DFT results

When the boron-carbon pair (B_{Al}–C_{N}) in wurtzite AlN (defect charge 0, near-Cs geometry, strictly C1) is calculated with RPBE at r2SCAN's lattice, the length of the defect's B-C bond is 1.645 Å.